Simulation summary

We ran GGA-PBEsol on InTl₂Sc₆S₃ (space group C2/m) and found that its N(E) within ~0.4 eV of EF is 0.504 states/eV per atom, its Voigt–Reuss–Hill shear modulus is 44.89 GPa, its E_VRH is 114.0 GPa, its ν_VRH is 0.270, its longitudinal sound velocity vl (polycrystalline) is 4.847 km/s and its transverse acoustic velocity vT in polycrystalline form is 2.722 km/s.